Calculated properties

fcc Ni, spin polarization neglected | DFT-PBE | total energy relative to the FM-initialised calculation 56.72 meV per Ni atom